gas-phase dissociation GeH(NMe2)2⁺ → GeH(NMe2) + NMe2⁺ (rearranged); ωB97M-V//ωB97X-D3(BJ) (remark: not checked against measurements); 0 K dissociation energy 1.11 eV
gas-phase dissociation Hf(iPr)(NMe2)3⁻ → Hf(NMe2)3 + iPr⁻; ωB97M-V//ωB97X-D3(BJ) (remark: not checked against measurements; the ion is at best metastable); 0 K dissociation energy 2.72 eV
the gas-phase dissociation La(NHMe)3⁻ → La(NHMe)2⁻ + NHMe; ωB97M-V//ωB97X-D3(BJ) (remark: not checked against measurements); 0 K dissociation energy 3.18 eV
gas-phase dissociation ZrPh(OMe)3⁻ → Zr(OMe)3⁻ + Ph; ωB97M-V//ωB97X-D3(BJ) (remark: not checked against measurements; the ion is at best metastable); 0 K dissociation energy 3.14 eV
gas-phase dissociation Ti(MeCp)H3⁻ → Ti(MeCp)H2 + H⁻; ωB97M-V//ωB97X-D3(BJ) (remark: not checked against measurements); 0 K dissociation energy 2.76 eV
gas-phase dissociation Co(acac)(C2H4)⁻ → Co(C2H4) + acac⁻, acac: acetylacetonato; ωB97M-V//ωB97X-D3(BJ) (remark: not checked against measurements; a ground state's spin is unsure; spin-contaminated); 0 K dissociation energy 2.18 eV
gas-phase dissociation SeH(OSiMe3)⁺ → Se(OSiMe3)⁺ + H; ωB97M-V//ωB97X-D3(BJ) (remark: not checked against measurements); 0 K dissociation energy 2.75 eV
gas-phase dissociation InCl(NMe2)2⁺ → InCl(NMe2) + NMe2⁺ (rearranged); ωB97M-V//ωB97X-D3(BJ) (remark: not checked against measurements); 0 K dissociation energy 0.41 eV
gas-phase dissociation BMe2(hfac)⁺ → BMe2⁺ + hfac, hfac: hexafluoroacetylacetonato; ωB97M-V//ωB97X-D3(BJ) (remark: not checked against measurements); 0 K dissociation energy 2.48 eV
gas-phase dissociation Zr(OMe)3(OSiMe3)⁻ → Zr(OMe)3⁻ + OSiMe3; ωB97M-V//ωB97X-D3(BJ) (remark: not checked against measurements; the ion is at best metastable); 0 K dissociation energy 5.05 eV
the gas-phase dissociation YH(NMe2)2⁻ → Y(NMe2)2⁻ + H; ωB97M-V//ωB97X-D3(BJ) (remark: not checked against measurements); 0 K dissociation energy 2.74 eV
gas-phase dissociation CoCp(chd)⁺ → Co(chd)⁺ + Cp, chd: 1,3-cyclohexadiene; ωB97M-V//ωB97X-D3(BJ) (remark: not checked against measurements; the double hybrid and the other functionals disagree); 0 K dissociation energy 3.48 eV